DFT results

Task: estimate the ωB97M-V//r2SCAN+rVV10 result for the etch step *TiF + HF(g) → *TiF-F + H (on 1 O) (HF splitting its H-F bond) on fluorine-terminated (110) face of rutile TiO₂ with 5.2 bridging and 5.2 singly coordinated F per nm² (periodic surface cell, 1.15 nm² in area) (remark: not checked against measurements; an adsorbed atom ends beneath the surface; other bonds change too; sensitive to the slab's thickness; the surface is metastable, as it has a lower form).
Answer: ΔE of the same dissociation (separated reactants → most stable product found, not necessarily bonded as written) 0.15 eV

Q: What does rev-vdW-DF2//r2SCAN+rVV10 give for the etch step HBr(g) → Br (on 3 Ta) + H (on 3 Ta) (HBr breaking its H-Br bond) on Ta(110) at zero adsorbate coverage (periodic surface cell, 1.23 nm² in area) (remark: not checked against measurements)?
A: The ΔE of the same dissociation (separated reactants → most stable product found, not necessarily bonded as written) is -3.62 eV.